Compound; Space group; Method; Remark; net spin moment [μ_B/atom]
1T-CoTe2; -; r2SCAN; -; 0.00
Mn2Co4SiAs; P21/m; r2SCAN; -; 1.44
UPaLiO6; Pbcn; r2SCAN; -; 0.00
FeSiB; C2/m; r2SCAN; -; 0.00
SnHfSe3; R-3; rev-vdW-DF2; -; 0.00
Ir2O3; Ia-3; r2SCAN; -; 0.00
PtIrMn; P4mm; r2SCAN; -; 0.00
Ga2Zn2MnP4; I-42m; r2SCAN+rVV10; -; 0.00
Sc4MgON4; I4/m; r2SCAN; -; 0.00
Sc3Si4Bi3; C2/m; r2SCAN+rVV10; -; 0.00
SnRh4Fe3; Im-3m; r2SCAN; -; 0.00
Li3CaV3O3H9F23; P3; HSE06; -; 0.00
Sn2Co4Ti2HfSb; Imm2; PBEsol; the magnetic order is undecided; 0.10
ScVO3; Pnma; r2SCANh; -; 0.00
VSnMnO6; Pbcn; r2SCAN+U+rVV10; the magnetic order is undecided; 0.11
Ti4BeB2; P21/c; r2SCAN; -; 0.00
Ta3Sc; Fm-3m; r2SCAN; -; 0.00
Pb3Se4; P21; r2SCAN+rVV10; -; 0.00
ScMgN; P42/mmc; r2SCAN; -; 0.00
ScAuTe3; P63/mmc; r2SCAN+rVV10; -; 0.00
Ir4MgNa; F-43m; r2SCAN; the magnetic order is undecided; 0.20
CuRu2Mo; P4/mmm; r2SCAN; -; 0.20
KSbTeSe; P21/c; vdW-DF-cx; -; 0.00
Zn2GeN2; I41/amd; r2SCAN; -; 0.00